Simulation summary

## monoclinic C5H8Te3 (C2/c)
rVV10 results
hole mass (harmonic mean over directions): 1.019 m_e

## MgZn3Se4 (Cc)
PET-OMAD-S (machine-learned potential) results
transverse speed of sound in a polycrystal: 2.161 km/s
elastic Debye temperature: 252.5 K

## triclinic C14H16Cl2N2O6 (P-1)
rVV10 results
remark: doubtful
hole mass (harmonic mean over directions): 4.354 m_e

## MgZn2WN4 (I-42m)
PET-MAD-S 1.6 (machine-learned potential) results
bulk modulus: 143 GPa